{"formula": "rhombohedral MnTeF2", "sg": "R-3m", "xc": "r2SCAN+U+rVV10", "minimum Mn–F interatomic distance [Å]": 2.11, "smallest tellurium–tellurium separation d_min [Å]": 3.23}